| crystal | system | theory | remark | result |
|---|---|---|---|---|
| V_O near the a-HfO2/a-Al2O3 interface | depth in a-Al2O3 = 5.0 Å, relative to interface 1 | TASK | one site in one model; the defect moves or rebonds away from this site; an unsure charge correction; a lower structure may be missing; the same calculation in HSE06 missed its lab check | Fermi level above the amorphous HfO2 VBM at which charge states +2 and 0 have equal formation energy 3.42 eV |
| Nb on Hf's site near the interface of amorphous HfO2 on amorphous SiO2 | 0.2 Å into the amorphous HfO2 from interface 2, at a site bonded to 7 O | hybrid DFT (HSE06) | one site in one model; a metastable level; includes a wider rearrangement of the stack; not converged with the cell's size; this method missed its lab check | Fermi level above the amorphous HfO2 VBM at which charge states -2 and -3 have equal formation energy 4.09 eV; (-2/-3) charge transition level below the CBM of amorphous HfO2 1.47 eV; Fermi level above the amorphous SiO2 VBM at which charge states -2 and -3 have equal formation energy 4.55 eV; (-2/-3) charge transition level below the CBM of amorphous SiO2 2.92 eV |